We ran r2SCAN+rVV10 on the reaction H2O(g) + H* → OH* + H2(g) (exchange with a surface group; the molecule's H atom bonds to the surface group's H atom, and the rest of the molecule stays on the surface) at a surface Al atom on otherwise clean (10-10)-oriented AlN surface (1.23 nm² supercell) and found that its Bader charge of the reacting Al atom at the transition state is 2.50 e and its Bader charge of the reacting O atom at the transition state is -1.42 e.